Computed values

Q: What does HSE06-D3(BJ)//r2SCAN+rVV10 with a ωB97M-V cluster correction give for the etch step (*N)2(*NH)Si(CH3) + HF(g) + H2O(g) → (*N)2(*NH)SiF + CH4(g) + H2O(g) (HF replacing CH3, with H2O as the proton's relay) on β-Si3N4(0001) with 6.0 NH2 and 6.0 NH per nm² (1.50 nm² cell) (remark: not checked against measurements; a proton is already shared or passed in the adsorbed state)?
A: The co-adsorption energy of both molecules before reaction (negative if bound) is -1.20 eV.

Task: estimate the HSE06-D3(BJ)//r2SCAN+rVV10 with a CCSD(T) cluster correction result for the etch step (*O)3SiF + HF(g) + iPrOH(g) → (*O)2SiF2 + *OH + CH3(CH(CH3)(OH))(g) (HF breaking the Si-O back bond, with iPrOH as the proton's relay) on amorphous SiO$_2$ surface with a coverage of 4.1 OH/nm² (at the Si that starts bonded to F at 1.58, O at 1.60, O at 1.61 and O at 1.63 Å, whose 1.61 Å bond breaks, 1.45 nm² cell) (remark: not checked against measurements; one patch of a glass that a learned potential made; one site of one small amorphous model; the reference surface relaxed to a lower form; the surface is metastable, as it has a lower form).
Answer: co-adsorption energy of both molecules before reaction (negative if bound) -1.38 eV